First-principles data

When SnSi3 (P-4m2) (-1.5% biaxial strain in the (001) plane) is calculated with DFT-PBE (remark: without LO-TO splitting), the maximum zone-center phonon frequency (no LO-TO splitting) is 454 cm⁻¹.